DFT results

Within BEEF-vdW, neutral N at an interstitial site in Pd4LaP2 (space group P42/mnm, #136) (28-atom simulation cell) is found to have a density of states within about 0.4 eV of the Fermi level of 0.541 states/eV per atom.
Within DFT (r2SCAN), B2 ScZn (space group Pm-3m) is found to have a density of states within about 0.2 eV of the Fermi level of 0.793 states/eV per atom and a mean Fermi velocity of 4.145 10⁵ m/s.
Within r2SCAN+rVV10, a Cl-on-O substitution (site 2 of 3) in TaCsP2O8 (space group C2/m, #12) (1-in-24 replacement) is found to have a net spin moment of the cell of 1 μB and a largest spin moment on one atom of 0.202 μB.
Within DFT (LDA), a Zn-on-Al substitution (15-fold site) in Al2Fe3Si3 (space group P-1, #2) (1-in-8 replacement) (remark: doubtful: it includes the strain energy of another functional's geometry) is found to have a substitution energy of 0.88 eV.